Calculated properties

r2SCAN+rVV10 run on Hg2Pb4Se4TeS (space group Cm, #8) finished: atomic volume = 33.4 Å³ per atom
optB86b-vdW run on NiC2N2SeS (space group Cm, #8) finished: total magnetic moment per atom = 0.29 μB per atom
PBEsol run on Pb6SSe5 (space group C2/m, #12) (remark: without LO-TO splitting) finished: top zone-centre optical mode = 167 1/cm
PET-MAD-S 1.6 (machine-learned potential) run on AlBP2 (space group P-4m2, #115), at a pressure of 4 GPa finished: atomic volume = 15.2 Å³ per atom
MACE-MPA-0 (machine-learned potential) run on CaRbSbI6 (space group P312, #149) finished: Hill-averaged shear modulus GH = 3.60 GPa, aggregate Young's modulus Y (VRH) = 9.44 GPa, C11 = 17.75 GPa, C12 = 8.88 GPa, C13 = 5.56 GPa, C33 = 8.12 GPa
SevenNet-l3i5 (machine-learned potential) run on Ga2SiSe (space group I-42d), +0.5% biaxial strain in the (100) plane finished: strain energy per atom = 0.264 meV atom⁻¹, average in-plane stress (tensile positive) = 0.338 GPa
r2SCAN run on PtV5 (space group Cmmm, #65) finished: atomic volume = 13.5 Å³ per atom
HSE06 run on InAl3AsSb3 (space group R3m) finished: theoretical energy band gap = 1.05 eV
PBEsol run on IrRu5CrTi (space group Amm2, #38), at a pressure of 12 GPa (remark: without LO-TO splitting) finished: top zone-centre optical mode = 271 1/cm
HSE06 run on spinel ZnGa2O4 (space group Fd-3m) finished: theoretical lowest direct bandgap = 4.609 eV
TM run on In6Cd3SrO12Te (space group R3m, #160) finished: ΔHf = -1.36 eV atom⁻¹
r2SCAN run on Bi2O2S (space group P-3m1, #164), -1% (0001) biaxial strain (remark: without LO-TO splitting) finished: top zone-centre optical mode = 388 1/cm
r2SCAN run on Sn2S3Se (space group Ima2), -2% biaxial strain in the (001) plane (remark: without LO-TO splitting) finished: top zone-centre optical mode = 321 1/cm
r2SCAN0+SOC run on Rb2KInBr4 (space group P2/m) finished: atomic volume = 38.8 Å³ per atom
MACE-MPA-0 (machine-learned potential) run on rock salt TiN, +1.2% (111) biaxial strain finished: strain energy per atom = 3.874 meV atom⁻¹, average in-plane stress (tensile positive) = 5.382 GPa
PBEsol run on GaY2Al3N6 (space group P-6m2, #187) finished: atomic volume = 12.7 Å³ per atom
PBEsol run on Al2Be2Si2P5N (space group P1, #1) (remark: without LO-TO splitting) finished: top zone-centre optical mode = 684 1/cm
r2SCAN run on Rh2Ti (space group Cmmm, #65), +1% (001) biaxial strain finished: lowest optical phonon frequency at Γ (imaginary shown as negative) = 99.83 1/cm
HSE12s run on Ru2MnTa (space group P4/mmm, #123) finished: atomic volume = 14.8 Å³ per atom
r2SCAN run on In2N (space group P63mc, #186), at the lattice parameters of Sc2N finished: lowest optical phonon frequency at Γ (imaginary shown as negative) = 33.36 1/cm
WC run on TiCu2Ga (space group F-43m) finished: D(E) averaged from about 0.2 eV below to about 0.2 eV above EF = 0.514 states/eV per atom, avg. Fermi velocity vF = 3.795 10⁵ m/s
PET-OMat-S (machine-learned potential) run on InTlThF6 (space group P-6, #174), -1.5% (0001) biaxial strain (remark: without LO-TO splitting) finished: top zone-centre optical mode = 432 1/cm
CAM-B3LYP run on Sr2SCl2 (space group P-3m1, #164) finished: theoretical lowest direct bandgap = 8.107 eV
PET-OMat-S+D3(BJ) (machine-learned potential) run on VBi2SbO8 (space group I-4, #82) finished: elastic Debye temperature θD = 262.1 K
PET-OMat-S (machine-learned potential) run on HgBeGe2As4 (space group I-42m, #121) finished: C44 = 43.67 GPa, Poisson's ratio (Voigt–Reuss–Hill average) = 0.256, longitudinal sound velocity vl (polycrystalline) = 4.255 km/s, aggregate shear-wave velocity VS = 2.438 km/s, elastic Debye temperature θD = 282.8 K
PBEsol run on Rb3SbF6 (space group R3, #146) finished: Hill-averaged shear modulus GH = 7.87 GPa, aggregate Young's modulus Y (VRH) = 21.00 GPa, C11 = 44.06 GPa, C12 = 26.72 GPa, C13 = 12.79 GPa, C33 = 20.73 GPa
vdW-DF2 run on YSn3Sb4 (space group Pm-3m) finished: bulk modulus = 39 GPa
PET-OMat-S (machine-learned potential) run on Cu3VS3Se (space group R3m), -0.75% uniaxial strain along [11-20] finished: strain energy per atom = 0.211 meV atom⁻¹, longitudinal stress in uniaxial tension (+) or compression (−) = -0.434 GPa
LDA run on AlBN2 (space group R3m, #160), +0.8% uniaxial deformation along [0001] finished: atomic volume = 8.1 Å³ per atom
HSE06 run on Pb3Nb2TiMg6 (space group C2/m, #12) finished: ΔHf = 0.09 eV atom⁻¹
HSE06 run on GaInCo4Y4 (space group C2/m, #12) (remark: doubtful: it relaxed to a cell whose proportions differ from the given one's by over 8%) finished: ΔHf = -0.37 eV atom⁻¹
optB88-vdW run on Tl3In2Cl2Br3 (space group Cm) (remark: doubtful) finished: directional harmonic mean hole mass ⟨1/mh*⟩⁻¹ = 0.434 m₀